When the band of the O-H stretch of hydrogen-bonded OH bonded to Si (one mode per cell) at the reacting site after the step O-HfCl2(OH)* + H2O → O-HfCl(OH)2* + HCl (earlier: HfCl4 binds at O-H and loses Cl as HCl, then H2O replaces the grafted group's Cl with OH, releasing HCl) on α-cristobalite SiO2(101) with 4.9 single silanols per nm² (1.6 nm² cell) is calculated with r2SCAN+rVV10 (remark: not checked against measurements; the product may have lower forms), the IR intensity per cell from the dynamic dipole normal to the surface is 280 km/mol.